Simulation summary

compound; symmetry; system; theory; remark; result
Al16Ga8In7CuO48; C2, No. 5; -; HSE06; -; calculated band gap 1.5 eV
Sc2CoZn; P4/mmm; -; r²SCAN; -; "largest atomic moment 1.38 μB; magnetisation 0.00 T; size of the spin polarisation at Fermi level 0.00 %; lead of parallel spins over the best other order -12 meV per magnetic atom"
InZnAgSe3; C222_1, No. 20; -; r²SCAN; -; energy of formation -0.6 eV per atom
ZnCd2Se3; Cc, No. 9; -; derived from a search for surface states (r2SCAN+rVV10); may differ on a face or cut of like energy; share of the crystal's semilocal gap that the face keeps 100 %
TaHf4N4; I4/m, No. 87; dilute Fe solute; r²SCAN; -; "heat of solution of Fe 1.78 eV; heat of solution of Fe at saturation 1.97 eV; change of volume by one atom of Fe -2.2 Å³"
PrPdZn; P-62m; compare: structure; LDA against the same structure relaxed again; -; energy in LDA above the lower structure in its try's report 17 meV per atom
Ho3Tl; Pm-3m; -; r²SCAN; 4f moments left out; net moment 0.4 μB per atom
Hg2Mg3Se5; I-4m2, No. 119; -; r2SCAN+rVV10; -; volume 27 Å³ per atom
Ge4SeS3; P-1, No. 2; -; r²SCAN; -; bulk modulus 23 GPa
NbTiBiO6; Pna2_1, No. 33; -; r2SCAN+rVV10; -; "shear modulus 81 GPa; Young's modulus 208 GPa"
Ti7ZrZn16O32; C2/m, No. 12; -; r2SCANh; -; "calculated band gap with spin-orbit coupling 2.90 eV; density 5.43 g/cm³; energy above competing phases 41 meV/atom"
V2NaO4; Pmmn, No. 59; -; r2SCAN+U; -; energy of a vacancy of O in a face 4.78 eV
USe2Cl2(0 0 1); C2/m, No. 12; -; r2SCAN+rVV10; -; ionization potential 5.9 eV
Ni5Co4(3 0 1); I4/mmm, No. 139; -; r²SCAN; -; "adsorption energy of H2O by r2SCAN -0.46 eV; adsorption energy of NH3 by r2SCAN -0.83 eV; adsorption energy of H2O less that of NH3 by r2SCAN 0.372 eV"
AuLaRaS3; Cmcm, No. 63; -; r2SCAN+rVV10, without spin-orbit coupling, over all directions; -; mean electron mass 0.34 electron masses
YMg4Rh; Pmma; -; r2SCAN+rVV10; -; "density 3.66 g/cm³; energy above competing phases 34 meV/atom; cohesive energy 3.19 eV/atom; states at Fermi level 0.59 per eV per atom"